First-principles data

| Compound | Symmetry | Case | Method | Remark | ΔE_sub [eV] |
|---|---|---|---|---|---|
| Si1 Te1 | - | silicon-site gallium in a sheet, site fraction 1/18 | GGA-PBEsol | doubtful | -0.28 |
| ordered In0.625Al0.375P0.625As0.375 | No. 156 | arsenic-site selenium (site 1 of 3), site fraction 1/9 | GGA-PBEsol | - | 0.06 |
| monoclinic ZnWO4 | - | zinc-site arsenic, site fraction 1/4 | HSE | doubtful: it includes the strain energy of another functional's geometry | 3.06 |
| In6P3AsSb2 | Pm | N substituting for P (site 2 of 3), 1 in 6 | r²SCAN | - | 1.92 |
| hexagonal GaP | - | gallium-site vanadium, site fraction 1/18 | GGA-PBEsol | - | 1.30 |
| Ga2 P1 Ti6 | No. 189 | gallium-site indium, site fraction 1/6 | r²SCAN+SOC | - | 1.07 |
| B3 BeS | - | beryllium-site cobalt, site fraction 1/27 | HSE | doubtful: it includes the strain energy of another functional's geometry | 0.85 |
| La5 O12 Sn2 | No. 12 | tin-site aluminum, site fraction 1/4 | HSE | doubtful: it includes the strain energy of another functional's geometry | -0.69 |
| Al1 As1 Ga2 Sb2 | No. 3 | antimony-site germanium (site 3 of 3), site fraction 1/8 | MACE-MPA-0 (machine-learned potential) | - | 0.44 |
| Bi2 Fe1 Gd6 | No. 189 | bismuth-site cadmium, site fraction 1/6 | r²SCAN | - | 1.98 |
| Heusler ScPd2In | Fm-3m | Au substituting for Pd, 1 in 16 | optPBE-vdW | - | 0.42 |
| ordered TiTa0.5Nb0.5N2 | No. 139 | nitrogen-site sulfur (next to 1 Nb, 1 Ta and 4 Ti), site fraction 1/20 | GGA-PBEsol | doubtful | 2.39 |
| Ca1 Cl2 H12 O6 | No. 150 | oxygen-site nitrogen (3-fold site), site fraction 1/12 | r²SCAN+D3(BJ)-ATM | - | 4.14 |
| Mg1 Te1 | No. 44 | tellurium-site bismuth, +0.5% (110) epitaxial strain, dopant fraction 1/16 | AM05 | doubtful: it includes the strain energy of another functional's geometry | 2.71 |
| In5Ga3Sb8 | P1 | Ge substituting for Ga (site 3 of 3), 1 in 6 | GGA-PBEsol | doubtful | 0.79 |
| ordered GaSe0.5S0.5 | No. 160 | selenium-site iodine, site fraction 1/7 | MACE-MPA-0+D3(BJ) (machine-learned potential) | - | 0.33 |
| BaSr2Sc2O6 | I4/mmm | Mg substituting for Sr, 1 in 6 | r²SCAN+D3(BJ) | doubtful: it includes the strain energy of another functional's geometry | 2.18 |
| Mo1 Nb1 S8 W2 | No. 44 | tungsten-site antimony, site fraction 1/4 | HSE06+D3(BJ) | doubtful: it includes the strain energy of another functional's geometry | 5.51 |
| akimotoite (MgSiO3) | - | magnesium-site tantalum, site fraction 1/8 | GGA-PBEsol | - | 6.38 |
| Co1 Rh2 Sc4 Zn1 | No. 166 | rhodium-site silver, site fraction 1/8 | HSE | - | 1.98 |
| Ag5 Al7 Y1 | No. 5 | aluminum-site germanium (next to 6 Ag, 7 Al and 1 Y), site fraction 1/14 | PET-OMAD-S (machine-learned potential) | - | 0.20 |
| ordered Sn0.5Ge0.5O2 | No. 47 | tin-site lead (site 2 of 2), site fraction 1/6 | SevenNet-l3i5 (machine-learned potential) | - | 3.21 |
| Hf5In3 | P63/mcm | W substituting for Hf (8-fold site), 1 in 20 | r²SCAN+SOC | doubtful: it includes the strain energy of another functional's geometry | 0.89 |
| Mg2SiO4 | Cmc21 | Ru substituting for Si, 1 in 6 | HSE | - | 5.07 |